Q: What does r2SCAN give for Pb2TiTcO6 (space group Pc)?
A: The heat of formation is -2.0 eV per atom.

Task: estimate the r²SCAN+rVV10 result for Pb4SnTe5 (space group R-3m).
Answer: heat of formation -0.4 eV per atom

Task: estimate the r2SCAN result for tetragonal LiBaCuS$_{2}$ (space group I$\bar{4}$m2).
Answer: heat of formation -1.5 eV per atom

Q: What does r²SCAN+rVV10 give for RbCrCl3 (space group Pm-3m)?
A: The heat of formation is -1.9 eV per atom.

Q: What does r2SCAN give for Sn2MnLa (space group P4/nmm)?
A: The heat of formation is -0.5 eV per atom.

Q: What does r²SCAN+rVV10 give for orthorhombic Ba(OH)Cl·2H$_{2}$O (space group Amm2)?
A: The heat of formation is -1.6 eV per atom.
Measurements on BaCl2Ba(OH)2(H2O)4 (phase not stated) find a formation enthalpy of -3037.6 kJ/mol, or -1.5741 eV/atom (298 K).

Q: What does r2SCAN give for trigonal PdAsPO$_{6}$ (space group P312)?
A: The heat of formation is -1.4 eV per atom.

Task: estimate the r2SCAN result for monoclinic Li$_{4}$Mn$_{2}$Sb$_{3}$ (space group Cc).
Answer: heat of formation -0.5 eV per atom

Q: What does PBE give for tetragonal Rb$_{3}$Ca$_{2}$H$_{7}$ (space group I4/mmm)?
A: The heat of formation is -0.3 eV per atom.

Q: What does r2SCAN give for MgVO3 (space group R-3)?
A: The heat of formation is -2.8 eV per atom.

Task: estimate the r²SCAN+U result for CdMn2O4 (space group I41/amd).
Answer: heat of formation -1.9 eV per atom

Task: estimate the r2SCAN result for Rb2MgH4 (space group Pnma).
Answer: heat of formation -0.3 eV per atom